Calculated properties

TASK predicts that Cu1 S7 Sn1 Y3 [P63] (under biaxial strain of +2% in the (0001) plane) has a computed bandgap energy of 2.33 eV.
DFT-HSE06 gives Cu1 Hg1 In1 Te3 [Cm] a computed bandgap energy of 0.50 eV.